Calculations on a neutral Cd vacancy in Cd4Al6O12Te (space group I-43m) (46-atom cell) with SOGGA (remark: doubtful: the moment doesn't fit the electron count, so bands are partly filled on this k-mesh) yield a calculated widest gap near the Fermi level of 2.598 eV and a calculated gap between filled and empty levels of 0.000 eV. With HSE06, we obtain for V_As (q = 0) in NaScAs2O7 (space group C2, monoclinic) (33 atoms/cell) a calculated widest gap near the Fermi level of 2.818 eV, a calculated gap between filled and empty levels of 2.818 eV, a net spin moment of the cell of 1 μB and a largest spin moment on one atom of 0.378 μB.